Simulation summary

When the acid dissociation C2H9N2⁺ ⇌ C2H8N2 + H⁺ in water (ligand, in any protonation state: ethylenediamine) is calculated with PBE0-D3(BJ)/SMD//B3LYP-D4 with 12 explicit outer waters (remark: the method's mean absolute error on like measurements is 1.6 log units; a structure keeps a stray imaginary mode), the pKa (25 °C) is 9.2.